Computed values

| compound | symmetry | system | theory | result |
|---|---|---|---|---|
| Cd5HgS6 | Cm | - | PET-MAD-S 1.6+D3(BJ) (machine-learned potential) | volume 25.1 Å³/atom |
| Ir2AlSi2 | P-3m1 | - | DFT-r2SCAN | density of states within about 0.4 eV of the Fermi level 0.210 states/eV per atom |
| monoclinic Ag2CO3(001) | - | 15.0 Å film | PW91 | calculated smallest direct gap 0.887 eV |
| Hg7S2Te5 | Cm | - | DFT (LDA) | formation energy -0.15 eV/atom |
| K2Bi2SnS6 | P-31m | - | DFT (LDA) | bulk modulus 36 GPa |
| TaMoS3Se | P3m1 | V_Mo⁰, 24-atom cell | PBE+D3(BJ) | mean outward shift of the defect site's first shell of neighbours -0.007 Å; largest shift of a host atom 0.112 Å |
| Cs2CuF6 | Fm-3m | - | DFT-PBEsol | largest spin moment on one atom 0.464 μB |
| ZrSeTe | P3m1 | two-dimensional (2D) nanosheet, 2 layers | DFT (LDA) | density of states within about 0.2 eV of the Fermi level 0.272 states/eV per atom |